Computed values

- c-indium oxide, Zn<sub>In</sub>, In site with 6 O ligands, mean bond length 2.19 Å, net spin moment 2 μB when the charge is +1 and 1 μB when it is 0: HSE06 (remark: the same atoms are lower as another defect; from an extrapolated curve; such barriers missed their lab check, and real ones can be far lower) classical capture barrier from the configuration-coordinate curves (electron capture at charge +1) 0.21 eV
- ordered Hf<sub>0.5</sub>Zr<sub>0.5</sub>O<sub>2</sub> (space group Pc), La<sub>Hf</sub>-Si<sub>Hf</sub> complex, polar orthorhombic phase, Hf and Zr in alternate (001) planes, charge 0, spin 1/2, about C1 symmetry, nucleus: Zr with 7 O at 2.06 to 2.33 Å, 2.17 Å from the atom with the most spin: DD-PBE0 on HSE06 geometries (remark: a lower, rearranged state exists; the isotropic part lacks core polarization) axial ⁹¹Zr hyperfine coupling b (A∥ = a + 2b) -2.84 MHz
- bare monoclinic HfO<sub>2</sub> (-111) slab, band of the symmetric C-H stretch of CH3 bonded to Si (the lower in wavenumber of 2 such; one mode per cell) at the reacting site after the step SiMe2(NMe2)2 → SiMe2(NMe2)* + NMe2*, cell area 1.3 nm²: PBEsol (remark: not checked against measurements; the product may have lower forms; rough, from few k-points) infrared intensity (per cell, summed over both in-plane directions) 370 km/mol
- V_O near the orthorhombic HfO<sub>2</sub>(100)/amorphous Al<sub>2</sub>O<sub>3</sub> interface, site 0.8 Å inside orthorhombic HfO<sub>2</sub>, counted from interface 1, coordinated to 1 Al and 2 Hf: HSE06 (remark: one site in one model; this method missed its lab check; includes rebonding) vertical level above valence band of orthorhombic HfO2 (charge +2 to +1) 5.78 eV, relaxation energy after the vertical transition (charge +2 to +1) 1.26 eV, vertical level above valence band of orthorhombic HfO2 (charge +1 to +2) 2.94 eV, relaxation energy after the vertical transition (charge +1 to +2) 1.58 eV, mass-weighted displacement ΔQ between the charge states (+2/+1) 4.6 amu^½ Å
- wurtzite aluminum nitride (space group P6<sub>3</sub>mc), Zn<sub>Al</sub>-Zn<sub>Al</sub> complex, charge -1, spin 1/2, about Cs symmetry, nucleus: Al with 4 N at 1.86 to 1.90 Å, 1.86 Å from the atom with the most spin, mean of 2 alike: DD-PBE0 on HSE06 geometries (remark: the isotropic part lacks core polarization) isotropic ²⁷Al hyperfine coupling a -22.4 MHz, axial ²⁷Al hyperfine coupling b (A∥ = a + 2b) 0.54 MHz
- bare Pt(111) slab, C atom (in C2H5; bonded to 3 H and C; one of 2 alike) of reacted AlEt3 (split into C2H5Al (on Pt) and 2 × C2H5 (on Pt)), surface coverage 0.94 nm⁻²: PBEsol ΔSCF on r2SCAN+rVV10 geometries (remark: its lab check passed, but had no case like this; other products may be lower) core-level C 1s binding energy (from the Fermi level, calibrated to one measured line) 283.62 eV
- amorphous Ga-Zn oxide (Ga:Zn = 5:1), Ga atom (bonded to 4 O; 3.79 Å from the defect) at an O vacancy (charge 0; the missing O was bonded to 2 Ga and 1 Zn; nearest metals Zn at 1.6 Å, Ga at 1.7 Å, Ga at 1.7 Å, Ga at 3.2 Å and Ga at 3.7 Å): r²SCAN (remark: not checked against measurements; a learned potential made the glass; with the core hole its sign may differ) initial-state Ga 1s binding-energy shift (relative to its element's mean in the defect-free film) 0.26 eV, initial-state Ga 1s binding-energy shift (relative to the same atom without the defect) 0.03 eV
- cubic Ni<sub>3</sub>Si (trinickel silicide) (space group Pm-3m), Fe<sub>Si</sub>: PBEsol on r2SCAN geometries (remark: not checked against measurements) solution energy (against bulk Fe and bulk Si) 2.24 eV
- wurtzite gallium nitride, Li<sub>Ga</sub>-S<sub>N</sub> complex, charge 0, spin 1/2, about Cs symmetry, nucleus: S with 3 Ga at 2.23 to 2.25 Å and 1 Li at 2.25 Å, part of the defect, 3.19 Å from the atom with the most spin: PBEsol on HSE06 geometries quadrupole coupling eQVzz/h of ³³S 9.16 MHz, net spin on the atom (in its Voronoi cell) 0.029 electrons
- Zn segregated to the Σ11 (332)[1-10] symmetric tilt GB in face-centred cubic Cu, solute in place of Cu, solute density per area 0.83 nm⁻²: PBEsol + Landauer transport (remark: the same calculation in r2SCAN missed its lab check on pure metals' clean boundaries; may not be converged) specific resistance added to the clean boundary's -0.005 fΩ m², specific resistance 0.177 fΩ m², mean electron reflection probability 16.5 %, Landauer conductance per area 0.9362 ×10¹⁵ S/m²
- amorphous mixed oxide of indium, gallium and zinc in the atomic proportions 2:1:2, Zn atom (bonded to 5 O at 1.95 to 2.46 Å), quenched sample no. 7, free of defects: LAK on r2SCAN geometries (remark: such values missed their lab check; a learned potential made the glass) quadrupole coupling C_Q of ⁶⁷Zn 22.8 MHz
- orthorhombic Ni<sub>2</sub>Si (dinickel silicide) (space group Pnma), interstitial copper diffusion, cell setting with b < a < c: r²SCAN Bader charge of Cu (at the transition state) -0.35 e, magnetic moment of Cu (at the transition state) 0 μB, relaxation volume (at the transition state) 19.1 Å³, shortest Cu-Si distance (at the transition state) 2.10 Å, shortest Cu-Ni distance (at the transition state) 2.14 Å